a two-atom system of uncharged As and Rh in free space (in the lowest electronic state located) was studied in scalar-relativistic r²SCAN, where its energy of the next electron configuration found above the lowest (1 Å apart) equals 0.72 eV, its energy of the next electron configuration found above the lowest (1.1 Å apart) equals 0.03 eV, its energy of the next electron configuration found above the lowest (1.2 Å apart) equals 0.37 eV, its energy of the next electron configuration found above the lowest (1.3 Å apart) equals 0.05 eV, its energy of the next electron configuration found above the lowest (1.4 Å apart) equals 0.30 eV and its energy of the next electron configuration found above the lowest (1.5 Å apart) equals 0.42 eV. the gas-phase dissociation Mo(C4H6)(CO)3 → Mo(CO)3 + 1,3-C4H6 (ligand: butadiene) was studied in PBE0-D3(BJ)//ωB97X-D3(BJ) (remark: not checked against measurements), where its bond dissociation energy at 0 K equals 2.33 eV. the reaction ScCp3(g) + 3 Al(C2H5)3(g) → Al3Sc(s) + 3 CpH(g) + 9 C2H4(g) + 3 H2(g) was studied in r²SCAN+rVV10//rev-vdW-DF2 (remark: this method missed its lab check, putting depositions too far uphill), where its electronic reaction energy equals 10.57 eV, its reaction free energy with each gas at 1 bar (200 °C) equals 2.44 eV, its reaction free energy with each gas at 1 bar (300 °C) equals 0.98 eV and its reaction free energy with each gas at 1 bar (400 °C) equals -0.46 eV. O at the Σ7 (321)[1̄11] STGB of bcc Mo (A = 0.93 nm² per solute) was studied in DFT (r2SCAN) (remark: not checked against measurements), where its free-surface segregation energy from an interstitial site in bulk Mo (negative if bound) (solute left where the cleavage finds it) equals -3.87 eV. Within ωB97X-D3(BJ), gaseous In(OiPr)⁺ (doublet, cation of: isopropoxoindium) is found to have a Hirshfeld charge on the In atom of 0.73 e, a Hirshfeld charge on the isopropoxo ligand of 0.27 e, a Hirshfeld spin population on the In atom of 0.01 and a Hirshfeld spin population on the isopropoxo ligand of 0.99. Within hybrid DFT (HSE06), a Zn-on-In antisite in monoclinic ZnGaInO₄ (P2/m) (cations ordered, In site, first shell of 6 O with mean distance 2.19 Å, m_tot = 1 μB at q = 0 and 0 μB at q = -1, metastable (not lowest-energy) state at q = -1) (remark: such energies were too low in their lab check) is found to have a vertical emission energy if radiative (electron capture at charge 0) of 1.82 eV and a vertical photoionization energy (hole release from charge 0) of 1.20 eV. gaseous Cu(NMe2)2 (name: bis(dimethylamido)copper) was studied in ωB97M-V//ωB97X-D3(BJ) (remark: not checked against measurements), where its anion vertical detachment energy equals 2.21 eV. Within transition-state theory on rev-vdW-DF2//r²SCAN+rVV10, the reaction MoCp2H2 → MoH(C5H5)2* + H* (MoCp2H2 = bis(cyclopentadienyl)dihydridomolybdenum) at a full inhibitor layer of butanethiol (bound by BuSH → C4H9* + S* + ½ H2; 2.7 per nm²), less one molecule per cell, on bare W(110) slab (1.48 nm² supercell, gas pressure 10 Pa) (remark: not checked against measurements; assumes that the H is carried off; its electronic state is in doubt; the inhibitors move aside, over an unknown barrier; with estimated vibrations) is found to have a log10 of the net rate per site in s⁻¹, ignoring competing reactions (150 °C) of 4.2, a log10 of the net rate per site in s⁻¹, ignoring competing reactions (250 °C) of 4.2 and a log10 of the net rate per site in s⁻¹, ignoring competing reactions (350 °C) of 4.1.